First-principles data

Compound; Case; Theory; Si–H distance to the leaving group [Å]
intermediate in the aqueous cleavage of the Si-H bond of Si(OSiH3)3-H (a cluster model of silicon's native oxide) by water (helped by F⁻); "3 further explicit waters, etchant at 1 mol/L, associative path; at this point: adduct"; B3LYP-D4/C-PCM; 1.481
the intermediate in the aqueous cleavage of the Si-H bond of Si(AsH2)(SiH3)(OH)-H (a cluster model of silicon with arsenic) by water; "3 further explicit waters, in pure water, associative path; at this point: adduct"; B3LYP-D4/C-PCM; 1.563